Calculated properties

r²SCAN ΔSCF on HSE06 geometries gives a Zn atom (bonded to 4 O at 1.94 to 2.05 Å; 0.1 Å into the amorphous InGaZnO4 from the interface) in a stack of bilayer of a-SiO2 on top of a-InGaZnO4 (remark: atoms' shifts narrowly missed their lab check; one small model of the interface) a core-level shift (CLS) of Zn 2p from its mean binding energy at interior sites of the amorphous InGaZnO4 of 0.35 eV. HSE06 ΔSCF on r²SCAN geometries predicts that the complex formed by a missing oxygen atom and fluorine replacing oxygen in wurtzite ZnO (P63mc) (charge +1, atom: Zn with 2 O at 1.97 Å, 1 F at 2.32 Å and 1 Zn at 2.69 Å, 1.6 Å from the defect) (remark: such values missed their lab check, which had only other elements) has a Zn 2p XPS chemical shift relative to the defect-free host of 1.32 eV. HSE06 ΔSCF on r²SCAN geometries gives a Zn atom (neighbours O at 1.93, 1.94 and 2.02 Å; H at 1.56 Å; nearest metal Zn at 2.75 Å; 1.56 Å from the defect) at an O vacancy holding one H (charge -1; as H on metal; the missing O was bonded to 3 In and 1 Zn; nearest metals In at 1.8 Å, In at 2.0 Å, Zn at 2.1 Å, In at 3.2 Å and In at 3.4 Å) in amorphous In-Zn oxide (In:Zn = 2:1) (remark: not checked against measurements; a learned potential made the glass; it may ionize in a larger cell; metals trap two of the electrons, and in HSE06 such forms are almost never as stable as charge +1; includes a lasting rearrangement of the glass; without the cell's charged background, about 0.2 eV higher per unit of positive charge) a Zn 2p core-level shift (CLS) from the mean Zn binding energy in the pristine film of 0.29 eV. HSE06 ΔSCF on r²SCAN geometries predicts that a Zn atom (with a share of the trapped electrons; neighbours O at 1.92, 1.97 and 2.01 Å; nearest metal In at 2.70 Å; 4.62 Å from the defect) at interstitial H (charge -1; as a hydroxyl; nearest metals In at 2.5 Å, In at 2.7 Å, Ga at 2.9 Å, In at 3.0 Å and Ga at 3.0 Å) in amorphous InGaZnO4 of low density (5.53 g/cm³) (remark: not checked against measurements; a learned potential made the glass; it may ionize in a larger cell; metals trap two of the electrons, and in HSE06 such forms are almost never as stable as charge +1; without the cell's charged background, about 0.2 eV higher per unit of positive charge) has a Zn 2p core-level shift (CLS) from the mean Zn binding energy in the pristine film of -0.47 eV. LAK ΔSCF on r²SCAN geometries gives a Zn atom (neighbours O at 1.84, 1.87 and 1.91 Å; nearest metal Zn at 3.02 Å; 3.52 Å from the defect) at interstitial H (charge +1; as a hydroxyl; nearest metals Zn at 2.3 Å, Zn at 2.5 Å, In at 2.6 Å, Zn at 2.9 Å and In at 2.9 Å) in amorphous In-Zn oxide (In:Zn = 1:1) (remark: not checked against measurements; a learned potential made the glass; without the cell's charged background, about 0.2 eV higher per unit of positive charge) a Zn 2p core-level shift (CLS) from the mean Zn binding energy in the pristine film of 0.55 eV. LAK ΔSCF on r²SCAN geometries predicts that a Zn atom (neighbours O at 1.92, 2.00 and 2.02 Å; H at 1.61 Å; nearest metal Zn at 2.88 Å; 1.61 Å from the defect) at interstitial H (charge -1; as H on metal; nearest metals Zn at 1.6 Å, Zn at 1.6 Å, In at 2.7 Å, Zn at 3.1 Å and Zn at 3.2 Å) in amorphous 1:3:6 indium-gallium-zinc oxide (remark: not checked against measurements; a learned potential made the glass; usually not the lowest form at this charge; includes a lasting rearrangement of the glass; without the cell's charged background, about 0.2 eV higher per unit of positive charge) has a Zn 2p core-level shift (CLS) from the mean Zn binding energy in the pristine film of 0.10 eV. HSE06 ΔSCF on r²SCAN geometries predicts that a Zn atom (neighbours O at 1.84, 1.91, 2.02 and 2.18 Å; nearest metal In at 2.98 Å; 3.22 Å from the defect) at interstitial H (charge +1; as a hydroxyl; nearest metals In at 2.7 Å, Ga at 2.7 Å, In at 2.8 Å, In at 2.8 Å and Ga at 3.2 Å) in amorphous 4:2:3 indium-gallium-zinc oxide (remark: not checked against measurements; a learned potential made the glass; without the cell's charged background, about 0.2 eV higher per unit of positive charge) has a Zn 2p core-level shift (CLS) from the mean Zn binding energy in the pristine film of 0.43 eV. HSE06 ΔSCF on r²SCAN geometries predicts that a Zn atom (neighbours O at 1.89, 1.95 and 1.99 Å; H at 1.76 Å; nearest metal Zn at 2.77 Å; 1.76 Å from the defect) at an O vacancy holding one H (charge -1; as H on metal; the missing O was bonded to 2 In and 1 Zn; nearest metals In at 1.6 Å, In at 2.1 Å, In at 2.2 Å, Zn at 2.6 Å and Zn at 3.1 Å) in amorphous In-Ga-Zn oxide (In:Ga:Zn = 3:1:1) (remark: not checked against measurements; a learned potential made the glass; it may ionize in a larger cell; metals trap two of the electrons, and in HSE06 such forms are almost never as stable as charge +1; without the cell's charged background, about 0.2 eV higher per unit of positive charge) has a Zn 2p core-level shift (CLS) from the mean Zn binding energy in the pristine film of 0.90 eV. HSE06 ΔSCF on r²SCAN geometries predicts that a Zn atom (neighbours O at 1.93, 1.95 and 2.00 Å; H at 1.69 Å; nearest metal Zn at 2.85 Å; 1.69 Å from the defect) at an O vacancy holding one H (charge +1; as H on metal; the missing O was bonded to 2 In and 2 Zn; nearest metals Zn at 1.8 Å, In at 2.2 Å, In at 2.4 Å, Zn at 2.6 Å and Zn at 3.0 Å) in a-In-Zn-O (cation ratio In:Zn = 1:3) (remark: not checked against measurements; a learned potential made the glass; without the cell's charged background, about 0.2 eV higher per unit of positive charge) has a Zn 2p core-level shift (CLS) from the mean Zn binding energy in the pristine film of 0.27 eV. HSE06 ΔSCF on r²SCAN geometries predicts that a Zn atom (with a share of the trapped electrons; neighbours O at 1.94, 2.02 and 2.17 Å; nearest metal In at 2.63 Å; 2.33 Å from the defect) at interstitial H (charge -1; as a hydroxyl; nearest metals Zn at 2.3 Å, Zn at 2.4 Å, In at 2.5 Å, Zn at 2.8 Å and Zn at 3.1 Å) in amorphous 1:1:2 indium-gallium-zinc oxide (remark: not checked against measurements; a learned potential made the glass; metals trap two of the electrons, and in HSE06 such forms are almost never as stable as charge +1; without the cell's charged background, about 0.2 eV higher per unit of positive charge) has a Zn 2p core-level shift (CLS) from the mean Zn binding energy in the pristine film of 0.04 eV. LAK ΔSCF on r²SCAN geometries gives a Zn atom (neighbours O at 1.87, 1.97, 1.98 and 2.01 Å; nearest metal Zn at 2.85 Å) in amorphous 3:1:2 indium-gallium-zinc oxide (defect-free, melt-quenched sample 5) (remark: not checked against measurements; a learned potential made the glass) a Zn 2p core-level shift (CLS) from the mean Zn binding energy in the pristine film of 0.01 eV. HSE06 ΔSCF on r²SCAN geometries gives a Zn atom (neighbours O at 1.98, 2.04 and 2.09 Å; H at 1.68 Å; nearest metal Zn at 2.98 Å; 1.6 Å from the defect) at an O vacancy holding one H (charge +1; as H on metal; the missing O was bonded to 2 Ga and 2 Zn; nearest metals Zn at 1.6 Å, Zn at 1.9 Å, Ga at 3.1 Å, Zn at 3.1 Å and Ga at 3.2 Å) in a-Ga-Zn-O (cation ratio Ga:Zn = 1:1) (remark: not checked against measurements; a learned potential made the glass; includes a lasting rearrangement of the glass; without the cell's charged background, about 0.2 eV higher per unit of positive charge) a Zn 2p core-level shift (CLS) from the mean Zn binding energy in the pristine film of 0.29 eV. LAK ΔSCF on r²SCAN geometries gives a Zn atom (neighbours O at 1.90, 1.94, 1.97 and 2.01 Å; nearest metal Ga at 2.67 Å; 2.49 Å from the defect) at interstitial H (charge +1; as a hydroxyl; nearest metals Zn at 2.3 Å, Zn at 2.5 Å, In at 2.7 Å, Ga at 2.9 Å and Ga at 3.0 Å) in amorphous 2:2:1 indium-gallium-zinc oxide (remark: not checked against measurements; a learned potential made the glass; includes a lasting rearrangement of the glass; without the cell's charged background, about 0.2 eV higher per unit of positive charge) a Zn 2p core-level shift (CLS) from the mean Zn binding energy in the pristine film of 0.25 eV. HSE06 ΔSCF on r²SCAN geometries predicts that a Zn atom (neighbours O at 1.87, 1.95, 1.96 and 2.09 Å; nearest metal In at 2.94 Å) in amorphous 4:1:1 indium-gallium-zinc oxide (defect-free, melt-quenched sample 4) (remark: not checked against measurements; a learned potential made the glass) has a Zn 2p core-level shift (CLS) from the mean Zn binding energy in the pristine film of 0.31 eV. r²SCAN ΔSCF gives a Zn atom (with a share of the trapped electrons; neighbours O at 1.99, 2.04 and 2.06 Å; nearest metal Ga at 2.57 Å; 1.63 Å from the defect) at an O vacancy (charge 0; the missing O was bonded to 1 Ga and 2 Zn; nearest metals Ga at 1.5 Å, Zn at 1.6 Å, Zn at 2.0 Å, Ga at 3.1 Å and Zn at 3.6 Å) in a-Ga-Zn-O (cation ratio Ga:Zn = 1:2) (remark: not checked against measurements; a learned potential made the glass) a Zn 2p core-level shift (CLS) from the mean Zn binding energy in the pristine film of 0.05 eV. HSE06 ΔSCF on r²SCAN geometries predicts that a Zn atom (neighbours O at 1.90, 1.90 and 1.94 Å; nearest metal Zn at 2.97 Å; 2.58 Å from the defect) at an O vacancy (charge +2; the missing O was bonded to 2 Ga and 1 Zn; nearest metals Zn at 2.6 Å, Ga at 2.9 Å, Ga at 3.0 Å, Ga at 3.1 Å and Ga at 3.2 Å) in amorphous Ga-Zn oxide (Ga:Zn = 2:1) (remark: not checked against measurements; a learned potential made the glass; without the cell's charged background, about 0.2 eV higher per unit of positive charge) has a Zn 2p core-level shift (CLS) from the mean Zn binding energy in the pristine film of 0.53 eV.